First-principles data

Task: estimate the r2SCAN result for CuBaO2Cl in Cmcm.
Answer: mean Bader basin volume V_Bader of Ba 25.4 Å³, mean Bader basin volume V_Bader of Cu 11.8 Å³, mean Bader basin volume V_Bader of O 15.1 Å³ and mean Bader basin volume V_Bader of Cl 35.0 Å³

Q: What does r2SCAN give for Ga3Fe in P42/mnm?
A: The mean Bader basin volume V_Bader of Fe is 13.2 Å³ and the mean Bader basin volume V_Bader of Ga is 16.3 Å³.

Q: What does r2SCAN give for Ba4Au3 in C2/m?
A: The mean Bader basin volume V_Bader of Ba is 38.8 Å³ and the mean Bader basin volume V_Bader of Au is 47.2 Å³.

Q: What does r2SCAN give for SnNi4Ca2Sb3 in P-4m2?
A: The mean Bader basin volume V_Bader of Ca is 14.2 Å³, the mean Bader basin volume V_Bader of Ni is 16.4 Å³, the mean Bader basin volume V_Bader of Sn is 22.9 Å³ and the mean Bader basin volume V_Bader of Sb is 26.3 Å³.

Q: What does r2SCAN give for Ni2Ca3P3 in Cmcm?
A: The mean Bader basin volume V_Bader of Ca is 13.5 Å³, the mean Bader basin volume V_Bader of Ni is 15.0 Å³ and the mean Bader basin volume V_Bader of P is 25.0 Å³.

Task: estimate the r2SCAN result for Nb12RuSn3 in Pmmm.
Answer: mean Bader basin volume V_Bader of Nb 16.9 Å³, mean Bader basin volume V_Bader of Ru 21.4 Å³ and mean Bader basin volume V_Bader of Sn 22.3 Å³

Q: What does r2SCAN give for Pd2MgCa2 in P4/mbm?
A: The mean Bader basin volume V_Bader of Ca is 14.3 Å³, the mean Bader basin volume V_Bader of Mg is 14.3 Å³ and the mean Bader basin volume V_Bader of Pd is 35.4 Å³.

Task: estimate the r2SCAN result for Sn2Zn2La in Cmcm.
Answer: mean Bader basin volume V_Bader of La 23.4 Å³, mean Bader basin volume V_Bader of Zn 16.6 Å³ and mean Bader basin volume V_Bader of Sn 30.4 Å³

Q: What does r2SCAN give for GaZn3Pt4Ba2 in P-4m2?
A: The mean Bader basin volume V_Bader of Ba is 23.9 Å³, the mean Bader basin volume V_Bader of Pt is 25.4 Å³, the mean Bader basin volume V_Bader of Zn is 14.1 Å³ and the mean Bader basin volume V_Bader of Ga is 15.3 Å³.

Task: estimate the r2SCAN result for Ba3AgNb2O9 in C2/m.
Answer: mean Bader basin volume V_Bader of Ag 14.0 Å³, mean Bader basin volume V_Bader of Ba 22.4 Å³, mean Bader basin volume V_Bader of Nb 8.9 Å³ and mean Bader basin volume V_Bader of O 13.2 Å³

Q: What does r²SCAN+rVV10 give for VSe2 in P63/mmc?
A: The mean Bader basin volume V_Bader of V is 9.8 Å³ and the mean Bader basin volume V_Bader of Se is 25.9 Å³.

Q: What does r²SCAN+U give for Mn2InGaO6 in R3?
A: The mean Bader basin volume V_Bader of Mn is 8.2 Å³, the mean Bader basin volume V_Bader of In is 11.8 Å³, the mean Bader basin volume V_Bader of Ga is 7.2 Å³ and the mean Bader basin volume V_Bader of O is 12.0 Å³.

Q: What does r²SCAN+U give for Fe7Ba7F34 in C2/m?
A: The mean Bader basin volume V_Bader of Ba is 23.5 Å³, the mean Bader basin volume V_Bader of Fe is 7.7 Å³ and the mean Bader basin volume V_Bader of F is 14.7 Å³.

Q: What does r2SCAN give for BaCrThN4 in P21/m?
A: The mean Bader basin volume V_Bader of Ba is 26.3 Å³, the mean Bader basin volume V_Bader of Cr is 7.4 Å³, the mean Bader basin volume V_Bader of Th is 18.7 Å³ and the mean Bader basin volume V_Bader of N is 16.7 Å³.

Q: What does r2SCAN give for RbSnF5 in C2/c?
A: The mean Bader basin volume V_Bader of Rb is 26.7 Å³, the mean Bader basin volume V_Bader of Sn is 9.5 Å³ and the mean Bader basin volume V_Bader of F is 17.4 Å³.

Q: What does r²SCAN+rVV10 give for PuI2Cl6 in C2/c?
A: The mean Bader basin volume V_Bader of Pu is 18.9 Å³, the mean Bader basin volume V_Bader of I is 40.3 Å³ and the mean Bader basin volume V_Bader of Cl is 32.7 Å³.